Simulation summary

NbV2 [P63/mmc] by DFT-r2SCAN -> colour CIELAB (L*) 84, colour CIELAB (a*) -2, colour CIELAB (b*) 3, colour CIELAB (C*) 4
orthorhombic BaPd [Pnma] by DFT-r2SCAN -> colour CIELAB (L*) 70, colour CIELAB (a*) 0.00, colour CIELAB (b*) 0.00, colour CIELAB (C*) 1